First-principles data

amorphous multicomponent oxide with In, Ga and Zn cations in a mole ratio of 5:1:3, Zn atom (bonded to 3 O; to 4 O without the defect; 2.25 Å from the defect) at an O vacancy (charge 0; the missing O was bonded to 3 In; nearest metals In at 2.0 Å, Zn at 2.2 Å, In at 2.4 Å, In at 2.5 Å and In at 2.9 Å) by HSE06 on r2SCAN geometries (remark: such values missed their lab check; a learned potential made the glass; the structure isn't a minimum in HSE06; it may ionize in a larger cell) -> ⁶⁷Zn quadrupole coupling C_Q (eQV_zz/h) -24.0 MHz